Crystal & Space group & System & Theory & Remark & Result \\
\hline
diamond (carbon) & - & Hf_i defect, most stable configuration on the diffusion path & r2SCAN meta-GGA & a rival form or path lies close; this method missed its lab check & relaxation volume in charge state 0 26.8 Å³ \\
zinc-blende GaP & F-43m & interstitial N, in the lowest form on its migration path & r2SCAN meta-GGA & not checked against measurements & relaxation volume in charge state -1 with the Fermi level at the valence band maximum 10.2 Å³; relaxation volume of the defect with charge -1, electron chemical potential at the CBM 13.3 Å³ \\
3C-silicon carbide & F-43m, #216 & Co_i defect, most stable configuration on the diffusion path & DFT (PBEsol) & not checked against measurements & relaxation volume in charge state 0 8.1 Å³ \\
body-centered cubic tungsten & - & Sn_W defect & RPBE & the same calculation in PBEsol missed its lab check & relaxation volume 4.0 Å³; rate of change of formation energy with (110) in-plane biaxial tensile strain -86 meV/%; slope of defect formation energy vs. axial tensile strain, uniaxial stress in the [100] direction -33 meV/% \\
hexagonal La2O3 & P-3m1 & N on O's site next to N on O's site, in its lowest form at each charge & r2SCAN meta-GGA & not checked against measurements & relaxation volume in charge state +3 with the Fermi level at the valence band maximum 15.4 Å³; relaxation volume of the defect with charge +3, electron chemical potential at the CBM 16.3 Å³ \\
CoSi2 & Fm-3m & Nb on Si's site & r2SCAN meta-GGA & - & relaxation volume in a 192-site supercell 9.1 Å³; minimum interatomic distance between the defect atom and Co 2.36 Å; QTAIM charge of the Nb defect atom 1.26 e \\
orthorhombic nickel monosilicide & Pnma, #62 & N_i defect, most stable configuration on the diffusion path & RPBE & a rival form or path lies close; not checked against measurements & relaxation volume 9.2 Å³ \\
monoclinic gallium oxide & - & Mg_Ga-V_Ga, most stable configuration on the diffusion path & DFT (PBEsol) & the pair may not be bound; a rival form or path lies close; not checked against measurements & relaxation volume in charge state -4 with the Fermi level at the valence band maximum 8.5 Å³; relaxation volume of the defect with charge -4, electron chemical potential at the CBM -20.7 Å³ \\
fcc iridium & - & B_i defect, most stable configuration on the diffusion path & r2SCAN meta-GGA & the same calculation in PBEsol missed its lab check & relaxation volume 8.7 Å³ \\
silicon-I & - & Ga_Si-V_Si, most stable configuration on the diffusion path & r2SCAN meta-GGA & this method missed its lab check & relaxation volume in charge state 0 -7.1 Å³ \\
monoclinic hafnium oxide & P2_1/c, #14 & Ti_Hf-N_i, lowest-energy structure taken separately for each charge & HSE06 hybrid DFT & not checked against measurements & relaxation volume in charge state +1 with the Fermi level at the valence band maximum -3.1 Å³; relaxation volume of the defect with charge +1, electron chemical potential at the CBM -3.1 Å³; rate of change of the formation energy with equibiaxial tensile strain in (001), charge +1, Fermi level at the top of the valence band 19 meV/%; ∂E_form/∂ε for [100] uniaxial loading with free lateral relaxation, tensile strain positive, charge +1, Fermi energy at the VBM 51 meV/% \\
ditantalum silicide (Ta2Si) & I4/mcm, #140 & V_Si defect & r2SCAN meta-GGA & - & relaxation volume in a 96-site supercell -6.2 Å³ \\
fcc aluminum & - & Zn_Al-V_Al, most stable configuration on the diffusion path & RPBE & a rival form or path lies close; the same calculation in PBEsol missed its lab check & relaxation volume -5.5 Å³ \\
rhodium silicide (RhSi) & P2_13, #198 & N_i defect & r2SCAN meta-GGA & - & relaxation volume in a 216-site supercell 10.9 Å³; minimum interatomic distance between the defect atom and Si 1.73 Å; QTAIM charge of the N defect atom -1.89 e \\
boron nitride (BN) & F-43m, #216 & N_i defect, lowest-energy structure taken separately for each charge & r2SCAN meta-GGA & not checked against measurements & relaxation volume in charge state +1 with the Fermi level at the valence band maximum 10.6 Å³; relaxation volume of the defect with charge +1, electron chemical potential at the CBM 11.1 Å³; lower bound over defect orientations of the formation energy change per unit tensile biaxial strain in the (001) plane, charge +1, Fermi level at VBM -516 meV/%; maximum dE_f/dε over defect orientations for biaxial tensile strain in the (001) plane, q = +1, EF at the VBM -190 meV/%; strain sensitivity of the defect formation energy under [110] uniaxial tensile stress, signed minimum over orientations (q = +1, Fermi level at VBM) -260 meV/%; strain coefficient of the formation energy (tension positive) for uniaxial loading along [110] with free lateral relaxation, most positive over orientations, charge +1, Fermi level at EV -96 meV/% \\
platinum silicide (PtSi) & Pnma, #62 & Cl substituting for Pt in an off-center position & DFT (PBEsol) & the crystal distorts easily, so it may depend on the cell; may depend on the cell's size; another form has nearly the same energy & relaxation volume in a 192-site supercell 11.9 Å³; minimum interatomic distance between the defect atom and Si 2.17 Å; Δr(Cl), displacement of the defect atom from the site centre 0.85 Å; QTAIM charge of the Cl defect atom -0.90 e \\
Pt2Al3 & P-3m1, #164 & C substituting for Al in an off-center position, Al site with multiplicity 1 and Wyckoff letter a & r2SCAN meta-GGA & - & relaxation volume in a 180-site supercell -5.3 Å³; minimum interatomic distance between the defect atom and Pt 2.09 Å; Δr(C), displacement of the defect atom from the site centre 0.83 Å; QTAIM charge of the C defect atom -0.48 e \\
wurtzite gallium nitride & P6_3mc, #186 & Si_N defect, lowest-energy structure taken separately for each charge & DD-r2SCAN & not checked against measurements & relaxation volume in charge state 0 17.2 Å³; formation energy sensitivity to equibiaxial tensile strain in the (001) plane for the defect with charge 0, ∂E_form/∂ε -282 meV/%; strain derivative of the defect formation energy for uniaxial stress along [100] (tensile strain positive), charge state 0, minimum over defect orientations -139 meV/%; rate of change of the formation energy with uniaxial-stress tensile strain along [100], q = 0, highest value over orientations -73 meV/% \\
rhombohedral LaAlO3 & R-3c & vacancy of O, in its lowest form at each charge & HSE06 hybrid DFT & rough, as the host's stress is far from linear; not checked against measurements & relaxation volume in charge state +2 with the Fermi level at the valence band maximum 0.4 Å³; relaxation volume of the defect with charge +2, electron chemical potential at the CBM -2.6 Å³; rate of change of the formation energy with equibiaxial tensile strain in (001), charge +2, Fermi level at the top of the valence band 8 meV/%; strain sensitivity of the defect formation energy under [100] uniaxial tensile stress, signed minimum over orientations (q = +2, Fermi level at VBM) -3 meV/%; strain coefficient of the formation energy (tension positive) for uniaxial loading along [100] with free lateral relaxation, most positive over orientations, charge +2, Fermi level at EV 4 meV/% \\
wurtzite zinc oxide & P6_3mc, #186 & F_O-V_Zn, lowest-energy structure taken separately for each charge & HSE06 hybrid DFT & not checked against measurements & relaxation volume in charge state -1 with the Fermi level at the valence band maximum 3.6 Å³; relaxation volume of the defect with charge -1, electron chemical potential at the CBM 1.0 Å³; rate of change of the formation energy with equibiaxial tensile strain in (001), charge -1, Fermi level at the top of the valence band -43 meV/%; strain sensitivity of the defect formation energy under [100] uniaxial tensile stress, signed minimum over orientations (q = -1, Fermi level at VBM) -14 meV/%; strain coefficient of the formation energy (tension positive) for uniaxial loading along [100] with free lateral relaxation, most positive over orientations, charge -1, Fermi level at EV -7 meV/% \\
TaN & P-6m2 & interstitial F, most stable site, F next to 3 Ta and 6 N & r2SCAN meta-GGA & rough, from a coarse k-mesh & relaxation volume 9.8 Å³ \\
trinickel silicide (Ni3Si) & Pm-3m, #221 & Cl substituting for Ni in an off-center position & r2SCAN meta-GGA & - & relaxation volume in a 216-site supercell 11.2 Å³; minimum interatomic distance between the defect atom and Ni 2.14 Å; Δr(Cl), displacement of the defect atom from the site centre 0.66 Å; QTAIM charge of the Cl defect atom -0.60 e \\
purple plague (AuAl2) & Fm-3m, #225 & F_i defect, F at its preferred site, with 2 Al in its coordination shell & r2SCAN meta-GGA & rough, from a coarse k-mesh & relaxation volume 14.0 Å³ \\
cuprite cuprous oxide & - & Mg_Cu defect, lowest-energy structure taken separately for each charge & DD-r2SCAN & not checked against measurements & relaxation volume in charge state +1 with the Fermi level at the valence band maximum -11.4 Å³; relaxation volume of the defect with charge +1, electron chemical potential at the CBM -8.1 Å³; lower bound over defect orientations of the formation energy change per unit tensile biaxial strain in the (001) plane, charge +1, Fermi level at VBM 4 meV/%; maximum dE_f/dε over defect orientations for biaxial tensile strain in the (001) plane, q = +1, EF at the VBM 59 meV/%; strain sensitivity of the defect formation energy under [110] uniaxial tensile stress, signed minimum over orientations (q = +1, Fermi level at VBM) -2 meV/%; strain coefficient of the formation energy (tension positive) for uniaxial loading along [110] with free lateral relaxation, most positive over orientations, charge +1, Fermi level at EV 27 meV/% \\
diamond-cubic Ge & Fd-3m & B on Ge's site next to P on Ge's site, in its lowest form at each charge & HSE06 hybrid DFT & - & relaxation volume in charge state 0 -28.6 Å³; formation energy sensitivity to equibiaxial tensile strain in the (001) plane for the defect with charge 0, ∂E_form/∂ε 168 meV/%; strain derivative of the defect formation energy for uniaxial stress along [110] (tensile strain positive), charge state 0, minimum over defect orientations 80 meV/%; rate of change of the formation energy with uniaxial-stress tensile strain along [110], q = 0, highest value over orientations 85 meV/% \\
B20 CoSi & P213 & Zn on Co's site & DFT (PBEsol) & not checked against measurements & relaxation volume 5.4 Å³; rate of change of formation energy with (001) in-plane biaxial tensile strain -98 meV/%; slope of defect formation energy vs. axial tensile strain, uniaxial stress in the [100] direction -35 meV/% \\
beta-silicon nitride & - & B_i defect, most stable configuration on the diffusion path & HSE06 hybrid DFT & not checked against measurements & relaxation volume in charge state +1 with the Fermi level at the valence band maximum 6.5 Å³; relaxation volume of the defect with charge +1, electron chemical potential at the CBM 8.7 Å³ \\
rhodium (Rh) & Fm-3m, #225 & Cl_i defect & r2SCAN meta-GGA & - & relaxation volume in a 216-site supercell 21.1 Å³; minimum interatomic distance between the defect atom and Rh 2.15 Å; QTAIM charge of the Cl defect atom -0.42 e \\
HZO (HfZrO4) & Pc, #7 & Cu_Hf defect, ordered alloy, ground-state structure in each charge state & DD-r2SCAN & not checked against measurements & relaxation volume in charge state -2 with the Fermi level at the valence band maximum 1.3 Å³; relaxation volume of the defect with charge -2, electron chemical potential at the CBM -3.0 Å³ \\
zirconium silicate (ZrSiO4) & I4_1/amd, #141 & V_O-V_O, lowest-energy structure taken separately for each charge & r2SCAN meta-GGA & not checked against measurements & relaxation volume in charge state +4 with the Fermi level at the valence band maximum 5.4 Å³; relaxation volume of the defect with charge +4, electron chemical potential at the CBM 23.1 Å³; rate of change of the formation energy with equibiaxial tensile strain in (001), charge +4, Fermi level at the top of the valence band -118 meV/%; ∂E_form/∂ε for [100] uniaxial loading with free lateral relaxation, tensile strain positive, charge +4, Fermi energy at the VBM -56 meV/% \\
tantalum disilicide (TaSi2) & P6_222, #180 & N substituting for Ta in an off-center position & r2SCAN meta-GGA & another form has nearly the same energy & relaxation volume in a 243-site supercell 1.1 Å³; minimum interatomic distance between the defect atom and Si 1.72 Å; Δr(N), displacement of the defect atom from the site centre 1.42 Å; QTAIM charge of the N defect atom -2.13 e \\
MgO & Fm-3m & interstitial Li, in the lowest form on its migration path & HSE06 hybrid DFT & not checked against measurements & relaxation volume in charge state +1 with the Fermi level at the valence band maximum 8.6 Å³; relaxation volume of the defect with charge +1, electron chemical potential at the CBM 18.9 Å³ \\